crystal, space group, theory, field gradient Vzz (Sr) [×10²¹ V/m²], field gradient's asymmetry (Sr), quadrupole coupling size (Sr) [MHz], highest NQR line (Sr) [MHz], field gradient Vzz (V) [×10²¹ V/m²], field gradient's asymmetry (V)
VSrF6, P-1, r2SCAN+U, 3.38, 0.69, 24.9, 3.99, 10.1, 0.50